Calculated properties

saddle-point geometry for C migrating into the Si-terminated tetragonal WSi2(112) surface, C areal density 1.2 nm⁻², path endpoints: lowest-energy sites on the surface and up to 2.15 Å below it
functional: rev-vdW-DF2
distance from C to the nearest W: 2.31 Å